MgCa3O4 (#47), neutral missing O atom (site 3 of 3), 32-atom cell, μ_i = μ_i(pure element)
functional: MS-B86bl
remark: doubtful: it includes the strain energy of another functional's geometry
ΔE_f: 6.3 eV

BaHfS3 (R-3c), neutral S vacancy, 30-atom cell, from the pure elements
functional: r²SCAN
ΔE_f: 3.8 eV